Calculated properties

* tetragonal ZnAuSr₆ (#139): r²SCAN product of resistivity and electron mean free path along the least favourable axis 45.5 ×10⁻¹⁶ Ω m²
* tetragonal In₅AgSe₄S₄ (#111): HSE06 with spin–orbit coupling intrinsic S at T = 600 K (DOS scattering model) -968 μV K⁻¹
* triclinic VRuSe₄ (#1): r²SCAN+rVV10 product of resistivity and electron mean free path along the least favourable axis 180 ×10⁻¹⁶ Ω m²
* hexagonal Ba₃CoC₃N₃ (#176): HSE06 with spin–orbit coupling undoped Seebeck coefficient at 600 K -244 μV K⁻¹, undoped Seebeck coefficient at 900 K -152 μV K⁻¹
* NbV2Sn (P4/mmm): r²SCAN (remark: The state that began with all its spins parallel has moments of quite other sizes, and lies 58 meV per spin above this order in r2SCAN, which is far more than in the model. So its spins don't follow the model, and none of these values can be relied on) Curie–Weiss temperature 606 K
* orthorhombic C₅H₉AuBr₃N (#62): r²SCAN+rVV10 ηQ(N) 0.08, Vzz(Au) -21.5 ×10²¹ V/m², ηQ(Au) 0.46
* I41md NbP(001) on Cmcm Sr2Ta2O7(010): r²SCAN+rVV10 with HSE06 band edges (remark: this method failed a lab check: a barrier's change between two metals on one substrate) φBn 1.38 eV, φBp 2.98 eV
* sulphotsumoite (Bi₃Te₂S), n-type carriers: r²SCAN with spin–orbit coupling (remark: The undoped crystal's own electrons and holes change the coefficient by 10 μV/K or more up to 10²⁰ per cm³ at 300 K, up to 10²⁰ at 600 K and up to 10²¹ at 900 K, and the second set's often at heavier doping and lower temperature too. Those values, of which some even have their sign reversed, hang on the gap, and on giving electrons and holes the same relaxation time. r2SCAN usually makes a gap too narrow. HSE06 gives these bands a gap of 0.04 eV) maximum S²σ/τ at 600 K for abs(S) ≥ 100 μV/K 10 ×10¹⁰ W/(m K² s)
* AgAuAl (P-6m2): r²SCAN Vzz(Au) 4.24 ×10²¹ V/m², ηQ(Au) 0.00, size of the Au NMR quadrupolar coupling CQ 56.1 MHz, Au NQR frequency ν_NQR (highest line) 28.0 MHz
* cubic Ir₄Y₃Ge₁₃ (#223), 193Ir Mössbauer effect: r²SCAN nuclear quadrupole splitting of Ir 0.91 mm/s, Vzz(Ir) 5.92 ×10²¹ V/m², ηQ(Ir) 0.00
* monoclinic MgCu₂SiTeSe₃ (#8): r²SCAN polaronic hole mass 0.66 m0
* cubic Mg₃P₂, at 300 K: r²SCAN median MFP of heat-carrying phonons 84 nm, median speed of heat-carrying phonons 3.5 km/s, median heat-carrier lifetime 20 ps
* film of LaBi (100) on NbP (001): r²SCAN+rVV10 (remark: the work of separation and contact potential missed their lab checks) ideal work of separation 1.27 J/m², junction contact potential -0.76 eV
* cubic Laves phase Cu₂Mg: vdW-DF2 bulk modulus B 74 GPa; vs expt.: bulk modulus 88 GPa (single crystal, 300 K, adiabatic, from single-crystal elastic constants)
* La3CuO2S3 (Pnma), Zr on La's site, site 4c at 0.29 0.25 0.39, in the growth that favours it most: r²SCAN with HSE06 band edges (remark: further charges may be stable) formation energy at the VBM for charge state +1 -0.06 eV
* trigonal ordered Mg₀.₁₂₅Cd₀.₈₇₅O (#156), vacancy on the oxygen sublattice, site 1b at 1/3 2/3 0.89, in the growth that favours it most: r²SCAN with HSE06 band edges (remark: further charges may be stable) midgap formation energy -0.88 eV
* amorphous NbSmO₄/Ge: r²SCAN (remark: a learned potential made the glass; this method failed its lab check) density ρ of the insulating film 5.802 g/cm³, ion-clamped dielectric constant of the insulator 4.195
* LaYCu2O2S2 (P4mm): r²SCAN with spin–orbit coupling intrinsic S at T = 900 K (DOS scattering model) -1029 μV K⁻¹
* huntite-type LaSc₃B₄O₁₂, n-type carriers: HSE06 with spin–orbit coupling (remark: The electrons are so heavy that they may hop rather than move in bands, which the calculation assumes) Seebeck coefficient at 600 K and a carrier concentration of 1e+18 cm⁻³ -821 μV K⁻¹, Seebeck coefficient at 600 K and a carrier concentration of 1e+19 cm⁻³ -623 μV K⁻¹, Seebeck coefficient at 600 K and a carrier concentration of 1e+20 cm⁻³ -424 μV K⁻¹, Seebeck coefficient at 600 K and a carrier concentration of 1e+21 cm⁻³ -225 μV K⁻¹
* Hf2FeCo (P4/mmm): r²SCAN with spin–orbit coupling Hf orbital moment for magnetization along the c axis -0.027 Bohr magnetons, μ_orb of Hf (spins ∥ a) -0.028 Bohr magnetons
* tetragonal CoMnTi₂ (#123): r²SCAN with spin–orbit coupling MAE per unit volume -0.082 MJ/m³, magneto-crystalline anisotropy energy E_MCA -0.027 meV per magnetic atom
* Fr2RbVF6 (R-3m): r²SCAN with spin–orbit coupling orbital moment of V with magnetisation in the [−0.41 1 0] direction -0.035 Bohr magnetons
* hexagonal Fe₃ScGe₂ (#191): r²SCAN with spin–orbit coupling MAE per unit volume -1.70 MJ/m³, magneto-crystalline anisotropy energy E_MCA -0.31 meV per magnetic atom
* wurtz-stannite GaCd₂AgSe₄: r²SCAN+rVV10 root-mean-square displacement of gallium atoms along a at 298 K 0.120 angstrom, rms displacement u_rms of Ga along [010] at T = 298 K 0.116 angstrom, u_rms,∥c(Ga, 298 K) 0.116 angstrom, root-mean-square displacement of selenium atoms along a at 298 K 0.128 angstrom, rms displacement u_rms of Se along [010] at T = 298 K 0.133 angstrom, u_rms,∥c(Se, 298 K) 0.126 angstrom